DFT results

In in place of one Mo atom 1.7 Å below the Si-terminated hexagonal MoSi2(10-11) surface, In relaxes off the site
functional: RPBE on rescaled rev-vdW-DF2 geometries
remark: the same calculation in rev-vdW-DF2 missed its lab check on pure metals
substitutional impurity formation energy (μ_In set by gaseous InH$_3$ minus 3/2 H$_2$, μ_Mo by bulk solid Mo): 0.10 eV
seg. energy (ref. like site at depth 4.6 Å, negative favors this site): -2.86 eV

B_Al defect in the topmost plane of the Al-terminated (100) surface of NiAl
functional: BEEF-vdW on rescaled rev-vdW-DF2 geometries
remark: the same calculation in rev-vdW-DF2 missed its lab check on pure metals; the clean slab may be magnetic
substitutional impurity formation energy (μ_B set by gaseous BH$_3$ minus 3/2 H$_2$, μ_Al by bulk solid Al): 0.20 eV

Ta in place of one Si atom in the top plane of the Si/Ti-terminated C54-TiSi2(131) surface, axes a < b < c
functional: BEEF-vdW on rescaled rev-vdW-DF2 geometries
remark: the same calculation in rev-vdW-DF2 missed its lab check on pure metals
Ta_Si defect formation energy with chemical potentials from solid Ta and solid Si: 1.78 eV
seg. energy (ref. like site at depth 4.6 Å, negative favors this site): 0.21 eV

single W-for-Si substitution 0.7 Å under the mixed Si–Ti termination of TiSi(210), axes b < c < a
functional: r2SCAN+rVV10 on rescaled rev-vdW-DF2 geometries
remark: the same calculation in rev-vdW-DF2 missed its lab check on pure metals
W_Si defect formation energy with chemical potentials from solid W and solid Si: 3.33 eV
seg. energy (ref. like site at depth 5.0 Å, negative favors this site): -0.09 eV